r²SCAN + an RPA correction gives interstitial O at the Σ5 (210)[001] symmetric tilt grain boundary in diamond-cubic Si (charge state 0, one solute atom per 0.99 nm²) (remark: not checked against measurements; the RPA isn't converged) a solute trapping energy at the most stable trap site relative to an interstitial site in bulk Si, negative if trapped of -0.83 eV.